First-principles data

1. perovskite SrTiO3 with 1 Y for Ti and 1 interstitial H in 8 formula units, lowest arrangement found, stress-free, space group P1, pseudocubic axes a ≤ b ≤ c: PBEsol on r2SCAN+rVV10 geometries (remark: not checked against measurements) mean Born effective charge Z*aa of H 1.37 e, site-averaged b-axis Born effective charge of hydrogen 0.29 e, site-averaged BEC of H along c 0.28 e
2. SrTiO3 in the perovskite structure with 1 H_i and 1 Ti-site Y per 4 f.u., lowest-energy config. found, stress = 0, SG P1, pseudocubic a ≤ b ≤ c: PBEsol on r2SCAN+rVV10 geometries (remark: not checked against measurements) mean Born effective charge Z*aa of H 1.62 e, site-averaged b-axis Born effective charge of hydrogen 0.27 e, site-averaged BEC of H along c 0.28 e
3. SrTiO3 in the perovskite structure with 1 H_i and 1 Ti-site Ga per 8 f.u., lowest-energy ordering sampled, stress-free Pm structure, pseudocubic axes labeled so that a ≤ b ≤ c: PBEsol on r2SCAN+rVV10 geometries (remark: not checked against measurements; its symmetry isn't settled) mean Born effective charge Z*aa of H 0.72 e, site-averaged b-axis Born effective charge of hydrogen 0.82 e, site-averaged BEC of H along c 0.36 e